According to transition-state theory with Eckart tunneling on PW6B95-D3(BJ)//ωB97X-D3(BJ), the gas-phase protolysis Co(acac)2 + HCOOH → Co(HCOO)(acac) + Hacac (Hacac: acetylacetone (enol), acac: acetylacetonate) (remark: the same calculation in ωB97M-V missed its lab check on rates; overstated, as the saddle lies below the reactants) has a log10 of the rate constant in cm³ molecule⁻¹ s⁻¹ (100 °C, high-pressure limit) of -14.1, a log10 of the rate constant in cm³ molecule⁻¹ s⁻¹ (200 °C, high-pressure limit) of -14.1, a log10 of the rate constant in cm³ molecule⁻¹ s⁻¹ (300 °C, high-pressure limit) of -14.1 and a log10 of the rate constant in cm³ molecule⁻¹ s⁻¹ (400 °C, high-pressure limit) of -14.2. According to harmonic transition-state theory on rev-vdW-DF2, the reaction SiH2F2* → SiHF2* + H* on Si-terminated hexagonal MoSi2(10-11) (remark: this method missed its lab check on barriers; the surface itself rearranges; a pose with a barely broken bond is lower; the saddle is mainly another motion than the bond's breaking) has a log10 of the backward rate constant in s⁻¹ (300 °C, per site at unit coverages) of 4.1. At the transition-state theory with Eckart tunneling on PBE0-D3(BJ)//ωB97X-D3(BJ) level, the formation of WOCl$_3$ and HCl from WOCl$_4$ and a free H atom via gas-phase abstraction (remark: not checked against measurements; strong spin-orbit coupling is left out) shows a log10 of the rate constant in cm³ molecule⁻¹ s⁻¹ (100 °C, high-pressure limit) of -10.0, a log10 of the rate constant in cm³ molecule⁻¹ s⁻¹ (200 °C, high-pressure limit) of -10.0, a log10 of the rate constant in cm³ molecule⁻¹ s⁻¹ (300 °C, high-pressure limit) of -9.9 and a log10 of the rate constant in cm³ molecule⁻¹ s⁻¹ (400 °C, high-pressure limit) of -9.9. At the scalar-relativistic r2SCAN level, an isolated neutral Cr–Bi atom pair (lowest electronic state found, positive if the Bi end is positive) shows a dipole moment (0.3 Å apart) of -2.92 D, a dipole moment (0.35 Å apart) of -0.28 D, a dipole moment (0.4 Å apart) of 0.95 D, a dipole moment (0.45 Å apart) of 0.97 D, a dipole moment (0.5 Å apart) of -0.42 D and a dipole moment (0.6 Å apart) of 1.12 D. At the HISS level, amorphous indium gallium zinc oxide (In:Ga:Zn = 5:1:3 in atomic ratio) with interstitial hydrogen (168-atom sample no. 1) (remark: a learned potential made the glass; the activation energy is too high, to judge by measurements) shows a long-range migration barrier from the deepest site (charge +1) of 1.51 eV. According to rev-vdW-DF2, scission of surface-bound CF$_3$C(O)O into surface-bound CF$_3$ and CO$_2$ on Rh(111) has a C-C distance in the transition state (breaking bond) of 2.04 Å, a magnitude of the transition state's imaginary frequency (rigid slab) of 329 cm-1, a net Bader charge on the adsorbate in the transition state of -0.87 e and a zero-point correction to the forward barrier of -0.12 eV. According to rev-vdW-DF2 on r2SCAN+rVV10 geometries, the reaction Si-O + HF → Si-F + H-O of one molecule with one Si-O bond in PSG with a 1:8 P:Si atomic ratio (modeled as Si$_{32}$P$_4$O$_{74}$) (at one 1.62 Å bond picked as typical, with the attacked Si bonded to 4 O, and the leaving O to 2 Si at an angle of 148° to the bond) (remark: the same calculation in r2SCAN+rVV10 missed its lab check on reaction energies; the glass is a bond-switching model) has a reaction energy (from the free gas and the empty glass, negative if favourable) of 0.20 eV. According to HSE06 on r2SCAN geometries, a Zn atom (bonded to 3 O; 3.12 Å from the defect) at an O vacancy (charge +2; the missing O was bonded to 1 In, 1 Ga and 1 Zn; nearest metals In at 1.8 Å, Zn at 2.1 Å, Ga at 2.5 Å, Zn at 2.8 Å and Zn at 3.1 Å) in low-density amorphous InGaZnO$_4$ (5.24 g/cm³) (remark: such values missed their lab check; a learned potential made the glass; includes a lasting rearrangement of the glass) has a quadrupole coupling C_Q of ⁶⁷Zn of 42.4 MHz. According to r2SCAN+rVV10 on rev-vdW-DF2 geometries, an ordered monolayer of the thiol C12H23F3S (R-SH → RS* + ½ H2, R = 12,12,12-trifluorododecyl) on bare Cu(111) (3.04 molecules per nm², 1 per cell) (remark: this kind of calculation missed its lab check; without the metal adatoms that real thiolates bind; such changes were mostly too negative) has a change in work function on coating of -0.29 eV. At the PW6B95-D3(BJ)//ωB97X-D3(BJ) level, the gas-phase reaction HF + Si(NH2)(OSiH3)3 → NH3 + SiF(OSiH3)3 (second reactant: a molecular model of an amino group on oxide; surface modeled: silicon oxynitride) (remark: not checked against measurements) shows an activation enthalpy at 298 K (from separated reactants, singlet path) of 3.6 kJ/mol. At the ωB97M-V//ωB97X-D3(BJ) level, gaseous Pt(O2CH) (name: (formato)platinum) shows a change in the anion's energy on relaxing from the neutral's geometry (the anion is rearranged) of -0.57 eV. At the r2SCAN+rVV10 level, the reaction OH(surface) + 1/2 Br2(g) → Br(surface) + 1/2 O2(g) + 1/2 H2(g) on rearranged form of hydroxylated hexagonal La2O3(0001), with OH, after replacing 2.5 OH per nm² by Br (1.20 nm² cell) (remark: not checked against measurements; a rebuilt layer, which a real surface needn't reach) shows a mean reaction energy (from zero up to this coverage) of 0.70 eV. At the PBE0-D3(BJ)/SMD//B3LYP-D4 level, the H$_3$O⁺-assisted cleavage of the Si–N bond of Si(NHSiH$_3$)$_3$-NH$_2$ (a Si3N4 model cluster) by H$_3$PO$_4$ in water (3 further explicit waters, etchant at 1 mol/L, its parts already together, associative path) (remark: this method missed its lab check; in ωB97M-V/SMD it lies below a neighboring minimum, so is no barrier from that side) shows a Gibbs energy of the first transition state relative to the separated reactants (Si-O forms, 25 °C) of -14.0 kJ/mol. At the transition-state theory on optB88-vdW//r2SCAN+rVV10 level, the reaction O-H* + Ru(EtCp)2 → O-Ru(EtCp)* + EtCpH (Ru(EtCp)2 = bis(ethylcyclopentadienyl)ruthenium) at a full inhibitor layer of trimethoxy(propyl)silane (bound by Si(nPr)(OMe)3 + H* → SiC5H13O2* + CH4O; 1.6 per nm²), less one molecule per cell, on OH-terminated amorphous Ta$_2$O$_5$ (4.7 OH nm⁻²) (1.27 nm² cell, gas at 10 Pa) (remark: not checked against measurements; from a constrained structure, not a true saddle; one patch of a glass that a learned potential made; the product can fall back, so it assumes a further step that takes 1 s; the slab has a lower form; with estimated vibrations) shows a log10 of the net rate per site in s⁻¹, ignoring competing reactions (150 °C) of -7.8, a log10 of the net rate per site in s⁻¹, ignoring competing reactions (250 °C) of -8.4 and a log10 of the net rate per site in s⁻¹, ignoring competing reactions (350 °C) of -6.7. According to CCSD(T)//ωB97X-D3(BJ), the gas-phase dissociative electron attachment e⁻ + Pd(allyl)F → Pd(allyl)⁻ (rearranged) + F (remark: not checked against measurements) has a thermochemical threshold energy at 0 K of 3.54 eV. At the optB88-vdW//rev-vdW-DF2 level, CH$_3$C(CH$_3$)NCCHN* dissociation to CH$_3$C(CH$_2$)NCCHN* + H* on the CoAl(110) surface exposing both Al and Co (remark: not checked against measurements) shows a reaction energy (each species adsorbed separately) of -0.04 eV. According to r2SCAN, Ni incorporated on the Si sublattice in 4H-CSi (4H polytype, hexagonal (h) Si site, charge -1, 3 unpaired electrons) has a distance from Ni to C (the 4 nearest C) of 1.98 Å and a stretching force constant between Ni and C (the 4 nearest C) of 6.7 eV/Å². At the r2SCAN+rVV10 level, an unsupported 6-cation-layer slab model of the (11$\bar{2}$0) surface of α-Al$_2$O$_3$ (corundum, R$\bar{3}$c) (indexed on a 4.8 × 4.8 × 13.0 Å cell, with 1 NH3 taken up on each face per 36 Å² cell) (remark: not checked against measurements) shows a mean bond length of NH3 bound to 1 cation (at the surface) of 1.96 Å, a mean Bader charge of NH3 bound to 1 cation (at the surface) of -0.01 e, a mean bond length of O bound to 2 cations (at the surface) of 1.76 Å, a mean Bader charge of O bound to 2 cations (at the surface) of -1.61 e, a mean bond length of O bound to 3 cations (at the surface) of 1.86 Å and a mean Bader charge of O bound to 3 cations (at the surface) of -1.65 e. According to optB88-vdW//rev-vdW-DF2, the dissociation of adsorbed RuCl(CO) into adsorbed Ru(CO) and Cl on Ru(0001) (remark: this method puts whole depositions too far uphill) has a reaction energy (each species adsorbed separately) of 0.18 eV. According to r2SCAN on HSE06 geometries, Si incorporated on the Hf sublattice in HfO$_4$Zr (Pc) (polar orthorhombic phase, Hf and Zr in alternate (001) planes, charge -1, spin 1/2, about C1 symmetry, nucleus: O with 2 Zr at 2.08 to 2.13 Å and 1 Hf at 2.15 Å, 2.64 Å from the atom with the most spin) has a quadrupole coupling eQVzz/h of ¹⁷O of -1.05 MHz and a net spin on the atom (in its Voronoi cell) of 0.045 electrons. At the r2SCAN level, O at a substitutional site in diamond cubic Si (charge +1, C2v symmetry, atom: the defect's O, with 2 Si as neighbours) shows a single-atom (Einstein) wavenumber (stiffest axis, with all other atoms held) of 708 cm-1, a single-atom (Einstein) wavenumber (middle axis, with all other atoms held) of 324 cm-1 and a single-atom (Einstein) wavenumber (softest axis, with all other atoms held) of 225 cm-1. According to r2SCAN-D4//ωB97X-D3(BJ), the gas-phase dissociative electron attachment e⁻ + triaz → (CH3)2CHNNNC(CH3)2 + H⁻ (parent molecule: the neutral radical of the 1,3-diisopropyltriazenido ligand) (remark: not checked against measurements) has a thermochemical threshold energy at 0 K of 1.10 eV. According to PBEsol + non-self-consistent spin-orbit coupling on rescaled r2SCAN geometries, a free-standing 0.72 nm thick (0001) film of TaN (P-6m2) (5 atomic layers, both faces Ta-terminated, 300 K, current along [11-20]) (remark: not checked against measurements; functionals differ widely on its moments) has a ballistic conductance per width (Fermi level shifted by -0.2 eV) of 9.44 G₀/nm, a ballistic conductance per width (Fermi level shifted by -0.1 eV) of 8.83 G₀/nm, a ballistic conductance per width (Fermi level shifted by +0.1 eV) of 6.85 G₀/nm and a ballistic conductance per width (Fermi level shifted by +0.2 eV) of 5.44 G₀/nm. At the ωB97X-D3(BJ) level, gaseous RuBr2(CO)3 (name: dibromotricarbonylruthenium) shows a Ru-Br distance (center to ligand) of 2.446 Å, a shortest Ru-C distance (center to ligand) of 1.829 Å, a longest Ru-C distance (center to ligand) of 1.927 Å, a Br-Ru-Br angle of 91 degrees, a smallest Br-Ru-C angle of 85 degrees and a largest Br-Ru-C angle of 171 degrees.